N12 predicts that BaSr2As2 [P-3m1, #164] has a Voigt–Reuss–Hill shear modulus of 14.96 GPa, a Young's modulus E in the Hill approximation of 38.53 GPa, a C11 of 55.46 GPa, a C12 of 26.99 GPa, a C13 of 23.94 GPa and a C33 of 29.72 GPa.
SevenNet-0 (machine-learned potential) predicts that ZrMn2O6 [P-31m, #162] (remark: not the ground state) has a bulk elastic modulus of 228 GPa.
r2SCAN+D3(BJ)-ATM predicts that MgZn5O6 [P-3m1, #164] (external pressure of 12 GPa) has a cell volume per atom of 9.1 Å^3/atom.
HSE06 hybrid DFT gives Fe2Co2Al [R-3m, #166] a magnetic moment of 1.86 μB per atom.
r2SCAN meta-GGA predicts that KIrS2 [R-3m] has a formation energy per atom of -0.55 eV per atom.
HSE06 hybrid DFT predicts that ZrPd [P4/nmm] (remark: doubtful) has a Fermi velocity averaged over the Fermi surface of 3.189 10⁵ m/s.
SOGGA predicts that FeNi3Al4 [P4/mmm, #123] has a formation energy per atom of -0.60 eV per atom.
DFT-LDA predicts that Li2ZnBr4 [P-42m] has a calculated bandgap energy of 3.38 eV.